{"compound": "ScAlN2", "space_group": "P4/mmm", "method": "DFT (PBEsol)", "polycrystalline shear modulus in the Voigt-Reuss-Hill approximation [GPa]": 177.7, "VRH Young's modulus [GPa]": 422.9, "elastic modulus C11 [GPa]": 487.7, "elastic modulus C12 [GPa]": 65.00, "elastic modulus C13 [GPa]": 133.3}
{"compound": "Sn2GeSiO8", "space_group": "I-4", "method": "MACE-MPA-0 (machine-learned potential)", "polycrystalline shear modulus in the Voigt-Reuss-Hill approximation [GPa]": 48.82, "VRH Young's modulus [GPa]": 135.0, "elastic modulus C11 [GPa]": 358.8, "elastic modulus C12 [GPa]": 202.7, "elastic modulus C13 [GPa]": 131.9, "elastic modulus C33 [GPa]": 196.8}
{"compound": "TiCoNi2Si4", "space_group": "Pm", "method": "PET-OMat-S (machine-learned potential)", "polycrystalline shear modulus in the Voigt-Reuss-Hill approximation [GPa]": 48.47, "VRH Young's modulus [GPa]": 130.7, "ν (Hill average)": 0.348, "aggregate compressional wave velocity VP [km/s]": 6.191, "speed of sound (shear waves, polycrystal) [km/s]": 2.986, "Debye temperature ΘD from the average sound velocity [K]": 426.6}
{"compound": "CoCu2Al", "space_group": "R-3m", "method": "EAM (force field)", "polycrystalline shear modulus in the Voigt-Reuss-Hill approximation [GPa]": 27.99, "VRH Young's modulus [GPa]": 75.63, "elastic modulus C11 [GPa]": 132.6, "elastic modulus C12 [GPa]": 63.34, "elastic modulus C13 [GPa]": 48.74, "elastic modulus C33 [GPa]": 177.8}
{"compound": "MoW2Se9", "space_group": "Cmmm", "method": "PET-MAD-S 1.6 (machine-learned potential)", "polycrystalline shear modulus in the Voigt-Reuss-Hill approximation [GPa]": 23.53, "VRH Young's modulus [GPa]": 63.02}
{"compound": "GeTi2O6", "space_group": "C2", "method": "DFT (PBE)", "polycrystalline shear modulus in the Voigt-Reuss-Hill approximation [GPa]": 14.44, "VRH Young's modulus [GPa]": 32.50, "ν (Hill average)": 0.125, "aggregate compressional wave velocity VP [km/s]": 3.486, "speed of sound (shear waves, polycrystal) [km/s]": 2.282}
{"compound": "SnSiO4", "space_group": "P-421m", "method": "DFT (PBEsol)", "polycrystalline shear modulus in the Voigt-Reuss-Hill approximation [GPa]": 128.9, "VRH Young's modulus [GPa]": 325.5, "elastic modulus C11 [GPa]": 297.4, "elastic modulus C12 [GPa]": 166.8, "elastic modulus C13 [GPa]": 160.6}
{"compound": "MgCd2SnO4", "space_group": "Amm2", "method": "MACE-MPA-0+D3(BJ) (machine-learned potential)", "remark": "doubtful: it relaxed to a cell whose proportions differ from the given one's by over 8%", "polycrystalline shear modulus in the Voigt-Reuss-Hill approximation [GPa]": 18.97, "VRH Young's modulus [GPa]": 52.52, "ν (Hill average)": 0.385, "aggregate compressional wave velocity VP [km/s]": 4.058, "speed of sound (shear waves, polycrystal) [km/s]": 1.757, "Debye temperature ΘD from the average sound velocity [K]": 241.8}
{"compound": "Mg3ZnSi2O8", "space_group": "Pmc21", "method": "SevenNet-l3i5 (machine-learned potential)", "polycrystalline shear modulus in the Voigt-Reuss-Hill approximation [GPa]": 55.59, "VRH Young's modulus [GPa]": 144.3, "ν (Hill average)": 0.298, "aggregate compressional wave velocity VP [km/s]": 7.380, "speed of sound (shear waves, polycrystal) [km/s]": 3.957, "Debye temperature ΘD from the average sound velocity [K]": 595.7}
{"compound": "Mo3Ni", "space_group": "Pm-3m", "method": "PET-OMat-S (machine-learned potential)", "polycrystalline shear modulus in the Voigt-Reuss-Hill approximation [GPa]": 46.26, "VRH Young's modulus [GPa]": 129.6, "elastic modulus C11 [GPa]": 228.3, "elastic modulus C12 [GPa]": 214.0, "elastic modulus C44 [GPa]": 122.0, "ν (Hill average)": 0.401}
{"compound": "Sn3SiO8", "space_group": "R-3", "method": "rigid-ion Morse (force field)", "polycrystalline shear modulus in the Voigt-Reuss-Hill approximation [GPa]": 111.8, "VRH Young's modulus [GPa]": 291.6, "elastic modulus C11 [GPa]": 448.6, "elastic modulus C12 [GPa]": 188.2, "elastic modulus C13 [GPa]": 124.1, "elastic modulus C33 [GPa]": 468.0}
{"compound": "CdO", "space_group": "P42/mnm", "method": "PBE+D4", "remark": "doubtful", "polycrystalline shear modulus in the Voigt-Reuss-Hill approximation [GPa]": 12.03, "VRH Young's modulus [GPa]": 34.44, "ν (Hill average)": 0.432}
{"compound": "quartz (silica)", "space_group": "P3121", "method": "BKS (force field)", "polycrystalline shear modulus in the Voigt-Reuss-Hill approximation [GPa]": 41.39, "VRH Young's modulus [GPa]": 92.68, "elastic modulus C11 [GPa]": 89.11, "elastic modulus C12 [GPa]": 9.09, "elastic modulus C13 [GPa]": 15.88, "elastic modulus C33 [GPa]": 108.1, "experimental value": "shear modulus = 29.47 GPa (quartz, single crystal, for shear mode of quartz microbalance plate, not isotropic average), Young's modulus = 76 GPa (quartz, single crystal, whisker, along whisker axis), C11 = 86.8 GPa (quartz, trigonal, single crystal, 298 K), C12 = 7.04 GPa (quartz, trigonal, single crystal, 298 K), C13 = 11.93 GPa (α-quartz), C33 = 107.2 GPa (alpha quartz, single crystal)"}
{"compound": "BaSbPO2", "space_group": "P4/mmm", "method": "MACE-MPA-0 (machine-learned potential)", "polycrystalline shear modulus in the Voigt-Reuss-Hill approximation [GPa]": 35.24, "VRH Young's modulus [GPa]": 90.31, "elastic modulus C11 [GPa]": 149.9, "elastic modulus C12 [GPa]": 67.93, "elastic modulus C13 [GPa]": 24.28, "elastic modulus C33 [GPa]": 108.6}
{"compound": "platinum diphosphide", "space_group": "C2/c", "method": "SevenNet-l3i5 (machine-learned potential)", "polycrystalline shear modulus in the Voigt-Reuss-Hill approximation [GPa]": 38.14, "VRH Young's modulus [GPa]": 100.9, "ν (Hill average)": 0.323, "aggregate compressional wave velocity VP [km/s]": 4.235, "speed of sound (shear waves, polycrystal) [km/s]": 2.165, "Debye temperature ΘD from the average sound velocity [K]": 278.2}
{"compound": "Mg2CuCd", "space_group": "Fm-3m", "method": "SevenNet-0 (machine-learned potential)", "polycrystalline shear modulus in the Voigt-Reuss-Hill approximation [GPa]": 10.45, "VRH Young's modulus [GPa]": 29.67, "elastic modulus C11 [GPa]": 64.38, "elastic modulus C12 [GPa]": 60.11, "elastic modulus C44 [GPa]": 25.51, "ν (Hill average)": 0.420}